Simulation summary

WC gives the (100) face of LaPtNiSi₂ (space group I4mm) (8.3 Å film) an E_vac − EF of 3.96 eV. PBE+D3(BJ) gives a freestanding sheet of VAsBr (space group P3m1) (2 layers) (remark: doubtful) an E_vac − EF of 3.82 eV.